Computed values

r2SCAN predicts that CuInCr4Se8 (F-43m) has an average Bader charge of Cu of 0.48 e, an average Bader charge of In of 1.16 e, an average Bader charge of Cr of 1.27 e and an average Bader charge of Se of -0.84 e.
r2SCAN gives La$_2$MnRhSi$_4$ (#38) an average Bader charge of La of 1.46 e, an average Bader charge of Mn of 0.47 e, an average Bader charge of Rh of -1.02 e and an average Bader charge of Si of -0.59 e.